DFT results

r2SCAN+rVV10 gives a free-standing (010) film of 5 cation layers cut from polar orthorhombic (Pca21) Hf0.5Zr0.5O2 (polar axis c, Hf and Zr in alternate planes, bare) (remark: not checked against measurements; it may have no barrier to the lower form; only metastable) a mean bond length of O bound to 4 cations (at the face with the higher vacuum level) of 2.26 Å and a mean Bader charge of O bound to 4 cations (at the face with the higher vacuum level) of -1.35 e.